Calculations on Ta (space group Fm-3m) with rev-vdW-DF2 yield a DOS within ~0.2 eV of E_F of 1.214 states/eV per atom and a Fermi velocity averaged over the Fermi surface of 5.655 10⁵ m/s.
With DFT-PBE, we obtain for the strontium iron nickel oxide Sr2FeNiO6 (space group P4/mmm) ([001]–[100] shear strain: +1.12%) a DOS within ~0.2 eV of E_F of 0.612 states/eV per atom, a maximum local spin moment of 2.674 μB, a strain energy per atom of 0.396 meV atom⁻¹ and a shear stress of 1.010 GPa.
With LDA (VWN), we obtain for the zirconium sulfide ZrS (space group P4/nmm) (biaxial ε_∥ = +2%, (100) plane) a DOS within ~0.2 eV of E_F of 0.669 states/eV per atom and a Fermi velocity averaged over the Fermi surface of 4.692 10⁵ m/s.
Calculations on the Al-In-Mn-Ni compound AlInMnNi (space group P4/mmm) (biaxial ε_∥ = +3%, (001) plane) with DFT (LDA) yield a DOS within ~0.2 eV of E_F of 0.583 states/eV per atom, a spin polarisation near the Fermi level of -8.03 %, a maximum local spin moment of 2.308 μB, a strain energy per atom of 11.72 meV atom⁻¹ and an average in-plane normal stress (+ tensile, − compressive) of 4.114 GPa.
Calculations on the Ni-In-Al compound Ni4In3Al3 (space group P2/m) (uniaxial strain ε = -2.4% along [100]) with DFT-PBE yield a DOS within ~0.2 eV of E_F of 0.320 states/eV per atom and a σ_uniaxial (tensile > 0) of -4.551 GPa.
Calculations on the copper platinum sulfide CuPtS2 (space group P-3m1) with DFT-PBE yield a DOS within ~0.2 eV of E_F of 0.496 states/eV per atom and a Fermi velocity averaged over the Fermi surface of 5.218 10⁵ m/s.
With DFT-PBE, we obtain for the cobalt nickel silicide CoNi2Si6 (space group P-3m1) (ε_biax = -4.5% in the (0001) plane, all other strains zero) a DOS within ~0.2 eV of E_F of 0.130 states/eV per atom, a strain energy per atom of 72.92 meV atom⁻¹ and an average in-plane normal stress (+ tensile, − compressive) of -22.71 GPa.
Calculations on InBSbAs (space group P3m1) with SCAN yield a DOS within ~0.2 eV of E_F of 0.032 states/eV per atom.
Calculations on the Ni-Al compound Ni2Al (space group P-3m1) (+4.5% strain along [11-20], no Poisson relaxation) with DFT-PBEsol yield a DOS within ~0.2 eV of E_F of 0.618 states/eV per atom, a strain energy per atom of 21.22 meV atom⁻¹ and a σ_uniaxial (tensile > 0) of 12.98 GPa.
Calculations on Si4GeC3 (space group Cm) (-1.5% uniaxial strain along [010]) with DFT-PBE yield a DOS within ~0.2 eV of E_F of 0.150 states/eV per atom and a σ_uniaxial (tensile > 0) of -4.547 GPa.
Calculations on C54 TiSi2 (space group Fddd) (+2% uniaxial strain along [001]) with DFT (LDA) yield a DOS within ~0.2 eV of E_F of 0.378 states/eV per atom.
With DFT-PBE, we obtain for the Ru-Pt compound Ru4Pt (space group P-3m1) (biaxial ε_∥ = -3%, (0001) plane) a DOS within ~0.2 eV of E_F of 0.872 states/eV per atom, a strain energy per atom of 52.21 meV atom⁻¹ and an average in-plane normal stress (+ tensile, − compressive) of -21.55 GPa.